Calculated properties

With r²SCAN on HSE06 geometries, we obtain for a complex of the H interstitial and a Hf-on-Al substitution in alpha-Al2O3 (No. 167) (charge -1, spin 1/2, about C1 symmetry, nucleus: Al with 6 O at 1.83 to 2.00 Å, 2.89 Å from the atom with the most spin) (remark: the isotropic part lacks core polarization) an isotropic ²⁷Al hyperfine coupling a of 20.9 MHz and an axial ²⁷Al hyperfine coupling b (A∥ = a + 2b) of 0.47 MHz.
With DD-PBE0 on HSE06 geometries, we obtain for a Sb-on-N substitution in wurtzite AlN (charge +1, spin 1/2, about C3v symmetry, nucleus: Al with 4 N at 1.88 to 1.90 Å, 3.56 Å from the atom with the most spin, mean of 6 alike) (remark: the isotropic part lacks core polarization) an isotropic ²⁷Al hyperfine coupling a of -2.33 MHz and an axial ²⁷Al hyperfine coupling b (A∥ = a + 2b) of 0.27 MHz.